Mg2PbGeP2As2 [C2] by vdW-DF2 → bulk modulus K 43 GPa
W2Co6AlCu3 [I4mm] by HSE12s (remark: doubtful: the cell isn't fully relaxed) → theoretical band-gap energy 0.00 eV
Al2Co3Ta [P4/mmm, No. 123] by r²SCAN+rVV10 → volume 12.0 Å^3/atom
KClF6 [R-3], +2.25% uniaxial strain along [11-20] by r²SCAN+D3(BJ) → minimum optical phonon frequency ω_min at the Γ point (imaginary modes negative) 67.33 cm⁻¹, average ε_∞ 2.494, long-wavelength index of refraction (isotropic average) 1.579
CuSc2Mg2 [I4/mmm, No. 139], uniaxial strain ∥ [100]: -0.5% by r²SCAN → volumetric mass density 3.248 g cm⁻³, average distance from each atom to its closest neighbor 2.906 Å, minimum first-shell distance around Mg 3.086 Å, maximum first-shell Mg–neighbour separation r_max 3.273 Å
Ni4Pt [I4/m, No. 87], -4.5% [110] uniaxial strain, lateral dimensions fixed by HSE06 → theoretical band-gap energy 0.00 eV
CdLiCsF6 [P312, No. 149] by PBEsol → single-crystal elastic constant C33 33.11 GPa, single-crystal elastic constant C44 10.45 GPa, Poisson's ratio (Voigt–Reuss–Hill average) 0.349, longitudinal sound velocity v_l (polycrystalline) 3.008 km s⁻¹, shear sound speed (polycrystalline) 1.449 km s⁻¹, θ_D from elastic constants 185.0 K
Ga2ZnCa [R-3m, No. 166] by r²SCAN → unit-cell parameter a 4.209 Å, unit cell dimension c 16.35 Å, volumetric mass density 4.864 g cm⁻³, average distance from each atom to its closest neighbor 2.693 Å
rock-salt CaO [Fm-3m], +0.8% biaxial strain in the (111) plane by r²SCAN → static k value 14.5; vs observed: unstrained CaO (Fm-3m): static permittivity = 11.8 (283 K, at 2 MHz)
CsSnAlF6 [P1] by AM05 (remark: doubtful: it includes the strain energy of another functional's geometry) → enthalpy of formation -2.89 eV atom⁻¹
La2AgF8 [C2/m] by r²SCAN (remark: without LO-TO splitting) → highest Γ-point phonon frequency 451 cm⁻¹
VNi2Al3 [P4/mmm] by rVV10 → N(E) within ~0.4 eV of E_F 0.539 states/eV per atom
TaAgCl6 [R-3, No. 148] by HSE06 → theoretical band-gap energy 3.35 eV
Zn2Mg2Sr [C2/m, No. 12] by r²SCAN → minimum optical phonon frequency ω_min at the Γ point (imaginary modes negative) 81.66 cm⁻¹
PtTiSr [P4/nmm, No. 129] by HSE12s → theoretical band-gap energy 0.00 eV
Ga2S2Te [I4_1md, No. 109] by r²SCAN → unit-cell parameter a 7.131 Å, volumetric mass density 4.233 g cm⁻³